First-principles data

## the reaction CNH2* → CNH* + H* on Ru(10-15)
optB88-vdW//rev-vdW-DF2 results
remark: not checked against measurements
reaction energy relative to isolated adsorbed species, without coadsorbate interactions: -0.69 eV

## fluorine-terminated m-ZrO2(-111) with a F surface density of 18.0 nm⁻², ligand transfer F* + TiCl4 → Cl* + TiFCl3, which hands Cl to a top Zr atom (originally bonded to 5 F and 3 O), 1.33 nm² cell
r²SCAN+rVV10 results
remark: not checked against measurements; other bonds change too; the product has a lower form; the starting site has a lower form; the surface is metastable, as it has a lower form
E_rxn, isolated reactants to isolated products: 0.99 eV
E_des of the gaseous product: 1.48 eV

## PtSi(011) surface reaction cyclo[CH(SiI)CHCHCHCH]* → cyclo[CH(Si)CHCHCHCH]* + I* (silicon termination, unit cell with b < a < c)
RPBE//rev-vdW-DF2 results
remark: not checked against measurements
reaction energy relative to isolated adsorbed species, without coadsorbate interactions: -0.36 eV

## Zn(C2H5)(acac)(ads) → Zn(C2H5)(ads) + acac(ads) on Ir(111), acac: acetylacetonate
rev-vdW-DF2 results
remark: this method puts whole depositions too far uphill
reaction energy relative to isolated adsorbed species, without coadsorbate interactions: 0.16 eV